Calculated properties

Within PBEsol, Al substituting for Pt (12-fold site) in SrPt3P (space group C2/m) (1 in 18) is found to have a density of states N(E) averaged over approximately E$_F$ ± 0.4 eV of 0.407 states/eV per atom.

Ga$_{Bi}$ (site 2 of 2) in bismuth selenide Bi$_3$Se$_4$ (space group R$\bar{3}$m) (site fraction 1/12) was studied in r²SCAN+D3(BJ), where its substitution energy equals -0.56 eV.

Within r²SCAN, Al substituting for Ga (site 1 of 2) in Ti8Ga4CN3 (space group P-3m1) (25% Al) is found to have a lattice parameter a of 3.016 angstrom, a unit cell dimension c of 26.71 angstrom, an average nearest-neighbor distance at the 12-coordinate dopant site of 2.920 angstrom and a volumetric strain based on volume per atom of 0.309 %.

Te$_{Br}$ in Br$_2$H$_4$MnO$_2$ (space group C2/m) (site fraction 1/8) was studied in MS1 (remark: not the ground state), where its total magnetic moment per cell equals 19 μ_B and its largest on-site spin moment equals 4.553 μ_B.